r²SCAN run on BaGa3AlThN6 [P1] finished: k²_max (thickness-shear mode) = 9.2 %, max. clamped-film piezoelectric constant e31,f = 1.82 C/m², maximum energy harvesting figure of merit e31,f²/ε = 17.7 GPa
DD-RSH-CAM with spin-orbit coupling run on ordered Ge0.75Si0.25S2 [P-4] finished: computed DD-RSH-CAM minimum direct gap minus fundamental gap = 0.00 eV